## SiO₂ (amorphous), reaction Si-O + H2 → Si-H + H-O of one molecule with one Si-O bond, for one 1.65 Å Si–O bond chosen for its low-energy transition state, attacked Si coordinated by 4 O, leaving O by 2 Si, Si–O–Si angle 157°
transition-state theory on r²SCAN+rVV10 results
remark: not checked against measurements; a learned potential made the glass; no tunnelling or back reaction
log10 of the frequency factor in s⁻¹ at 25 °C, zero-point term included: 11.7
lg k at 400 °C (rate constant k in s⁻¹, reactant molecule already beside the bond): -2.6
log10 of the number of reactions per bond per second at 400 °C when equilibrated with the gas at 1 bar: -8.5
log10 of the frequency factor in s⁻¹ at 400 °C, zero-point term included: 11.5
lg k at 900 °C (rate constant k in s⁻¹, reactant molecule already beside the bond): 3.3
log10 of the number of reactions per bond per second at 900 °C when equilibrated with the gas at 1 bar: -2.0

## wurtzite AlN (P63mc), vacancy of Al next to interstitial H, charge +1, spin 3/2, about Cs symmetry, nucleus: N with 4 Al at 1.89 Å, 2.88 Å from the atom with the most spin, mean of 2 alike
r²SCAN on HSE06 geometries results
remark: a state with opposed spins is lower; the ground state is unsure; in a test radical the isotropic part was over 25% off the all-electron value
isotropic hyperfine parameter A_iso of ¹⁴N: 1.57 MHz
b(¹⁴N) in A∥ = a + 2b: 0.98 MHz

## the gas-phase dissociation GeO(OH)2 → Ge(OH)2 + O
B2GP-PLYP-D3(BJ)//ωB97X-D3(BJ) results
remark: not checked against measurements
bond dissociation energy D_0: 3.50 eV

## non-crystalline Al₂O₃ carrying 7.2 OH per nm² of surface, surface O atom (bonded to 3 Al; 3.3 Å below the adsorbate-free surface's top heavy atom) beside intact adsorbed CF2, surface coverage 0.90 nm⁻²
r²SCAN+rVV10 results
remark: one small patch, and a learned potential made the glass; the surface is metastable, as it has a lower form; at best metastable, as a reacted form is lower; a bond of the surface opens
shortest O–Al bond: 1.76 angstrom
distance from O to its farthest bonded Al neighbor: 2.07 angstrom

## gas-phase dissociative electron attachment e⁻ + GaMeI2 → GaMeI⁻ + I
PBE0-D3(BJ)//ωB97X-D3(BJ) results
remark: not checked against measurements
thermodynamic energy threshold E_thr at 0 K: 1.10 eV

## amorphous In-Ga-Zn-O (In:Ga:Zn = 1:2:1), O atom (bonded to 1 In and 2 Ga; 3.60 Å from the defect) at an O vacancy holding one H (charge -1; as H on metal; the missing O was bonded to 1 In, 1 Ga and 1 Zn; nearest metals In at 2.0 Å, Zn at 2.1 Å, Ga at 2.6 Å, Ga at 3.2 Å and Zn at 3.5 Å)
r²SCAN results
remark: such values missed their lab check; a learned potential made the glass; metals trap two of the electrons, and in HSE06 such forms are almost never as stable as charge +1; includes a lasting rearrangement of the glass
C_Q(¹⁷O): 5.68 MHz
η (EFG): 0.80

## S at the Σ3(111)[11̄0] symmetric tilt CTB of fcc Cu, occupying Cu lattice sites, 6.02 solutes per nm²
r²SCAN + Landauer transport results
remark: this method missed its lab check on pure metals' clean boundaries; the solute hardly binds there; the solute's site lies off the boundary plane; may not be converged
solute-induced increase in specific grain boundary resistance: 0.548 fΩ m²
area-normalized resistance: 0.573 fΩ m²
electron reflection coefficient R (mean): 39.0 %
Landauer conductance per unit cross-sectional area: 0.6808 ×10¹⁵ S/m²

## dissociation of adsorbed SiClF₂ into SiClF* and F* on Si-terminated C54 TiSi₂(111)
rev-vdW-DF2 results
stretched F-Si bond length in the TS geometry (bond breaking): 2.22 angstrom
magnitude of the TS imaginary frequency with the slab atoms held fixed: 118 1/cm
net atomic Bader charges summed over the adsorbate in the transition state: -0.90 e
ZPE(TS) − ZPE(reactant state): -0.03 eV

## vapor-phase ligand metathesis of NbBr₅ with Al(CH₃)₃ giving Nb(CH₃)Br₄ and Al(CH₃)₂Br
transition-state theory with Eckart tunneling on PBE0-D3(BJ)//ωB97X-D3(BJ) results
remark: not checked against measurements; one step's saddle wasn't found in DFT; overstated, as the saddle lies below the reactants
log₁₀[k∞(100 °C)/(cm³ molec⁻¹ s⁻¹)]: -9.6
log₁₀[k∞(200 °C)/(cm³ molec⁻¹ s⁻¹)]: -10.2
log₁₀[k∞(300 °C)/(cm³ molec⁻¹ s⁻¹)]: -11.0
log₁₀[k∞(400 °C)/(cm³ molec⁻¹ s⁻¹)]: -11.6

## the reaction SiBrCH3* → SiCH3* + Br* on Mo(110)
harmonic transition-state theory on RPBE//rev-vdW-DF2 results
remark: no saddle, as the path falls straight to the products; a reactant or product has no intact minimum
log10 kb (s⁻¹ per site, unit coverages) at 300 °C: -3.8

## borosilicate glass with four B to 15 Si (modelled as Si30B8O72), reaction Si-O + HF → Si-F + H-O of one molecule with one Si-O bond, at one 1.61 Å bond picked as typical, with the attacked Si bonded to 4 O, and the leaving O to 2 Si at an angle of 148° to the bond, at the transition state
r²SCAN+rVV10 results
remark: the glass is a bond-switching model
Bader effective charge of the Si being attacked: 3.28 e
leaving O Bader charge: -1.56 e
AIM charge on the fluorine atom from the reactant molecule: -0.81 e
Bader charge of the transferred hydrogen: 0.69 e

## amorphous Ga-Zn oxide (Ga:Zn = 1:1), Ga atom (neighbours O at 1.83, 1.86, 1.86 and 1.87 Å; nearest metal Zn at 2.90 Å; 2.58 Å from the defect) at interstitial H (charge 0; as H on metal; nearest metals Zn at 1.7 Å, Zn at 2.4 Å, Ga at 2.6 Å, Zn at 2.9 Å and Ga at 3.0 Å)
r²SCAN results
remark: a learned potential made the glass; this method's Ga and In couplings were 30 to 70% too small in two measured radicals; the isotropic part lacks core polarization; this form is never the stable one in HSE06
a_iso for ⁶⁹Ga: -20.1 MHz
smallest-magnitude ⁶⁹Ga A-tensor principal value: -19.7 MHz
intermediate-magnitude principal value of the ⁶⁹Ga hyperfine tensor: -20.1 MHz
⁶⁹Ga hyperfine principal value (largest in magnitude): -20.4 MHz

## isolated slab with 6 metal-atom layers built from bulk antipolar Pbca ZrO₂ in the (010) orientation, planes indexed in a 10.1 × 5.3 × 5.1 Å lattice, strained by -1.5% along both in-plane axes, bare surfaces
r²SCAN+rVV10 results
remark: not checked against measurements; the k-mesh can miss a band edge
two-surface average ionization energy (IE): 7.63 eV
average electron affinity (EA) of the top and bottom surfaces: 3.81 eV
calculated energy gap (counting any surface states): 3.8 eV

## rhodium silicide (RhSi) (P2₁3), isolated [100] wire in vacuum, 0.59 nm in diameter,, 10 atoms per unit cell, composition Rh₅Si₅, T = 300 K, transport along the wire axis
RPBE on rescaled r²SCAN geometries results
remark: not checked against measurements; partly reconstructed from the ideal cut
conductance in the ballistic limit: 1.00 G₀
ballistic Landauer conductance per cross-sectional area G/A: 0.276 ×10¹⁵ S/m²
ballistic conductance per unit area relative to bulk: 2.71
conductivity relative to bulk at the same constant relaxation time: 6.04

## adsorbed NH₃ on a bare monoclinic HfO₂ (1̄11) surface, associative (non-dissociative) adsorption at 0.76 nm⁻²
r²SCAN+rVV10 results
Bader charge on the adsorbate (net, positive for electron loss): 0.08 e
adsorbate-induced shift of the vacuum level: -0.60 eV

## indium phosphide (InP), germanium replacing phosphorus, ground-state configuration in each charge state
HSE06 results
ΔE^f (q = 0, hydrostatic, ΔV/V0 = -1.5%): 51 meV
ΔE^f (q = 0, hydrostatic, ΔV/V0 = +1.5%): -52 meV
change in defect formation energy at -2% biaxial strain in the (001) plane, most favorable orientation, charge state 0: -2 meV
change in defect formation energy at +2% biaxial strain in the (001) plane, most favorable orientation, charge state 0: -128 meV
strain-induced shift in formation energy for the lowest-energy defect orientation, uniaxial stress along [110], -1% strain, q = 0: -24 meV
strain-induced shift in formation energy for the lowest-energy defect orientation, uniaxial stress along [110], +1% strain, q = 0: -32 meV